First-principles data

We ran r2SCAN on tetragonal GaIn3Te4 in No. 97 (remark: doubtful: it includes the strain energy of another functional's geometry) and found that its mixing energy relative to InTe and GaTe in the I4/mcm structure is 30.48 meV atom⁻¹.